Computed values

r2SCAN+rVV10 run on one He atom on free-standing graphene with a divacancy rebuilt as three pentagons and three heptagons finished: ZPE correction to the energy of the transition state for passing through, relative to the free gas = 0.172 eV